Computed values

| crystal | case | method | result |
|---|---|---|---|
| gaseous Al(OMe)2 | name: dimethoxoaluminium | ωB97X-D3(BJ) | zero-point energy 2.292 eV |
| gaseous InHF2⁻ | doublet, anion of: difluorohydridoindium | ωB97X-D3(BJ) | zero-point energy 0.216 eV |
| gaseous SnCl3(NEt2) | name: trichloro(diethylamido)tin | ωB97X-D3(BJ) | zero-point energy 3.914 eV |
| gaseous Al(nBu)Cl2 | name: butyldichloroaluminium | ωB97X-D3(BJ) | zero-point energy 3.443 eV |
| gaseous Rh(PF3)⁻ | singlet, anion of: (trifluorophosphine)rhodium | ωB97X-D3(BJ) | zero-point energy 0.257 eV; minimum harmonic frequency ω_min 186 cm-1; highest harmonic frequency 807 cm-1 |
| gaseous In(acac)3 | name: tris(acetylacetonato)indium | ωB97X-D3(BJ) | zero-point energy 9.255 eV |
| gaseous Ga(vinyl)2⁻ | singlet, anion of: divinylgallium | ωB97X-D3(BJ) | zero-point energy 2.196 eV |
| gaseous AlH(OEt)⁻ | singlet, anion of: ethoxohydridoaluminium | ωB97X-D3(BJ) | zero-point energy 2.036 eV |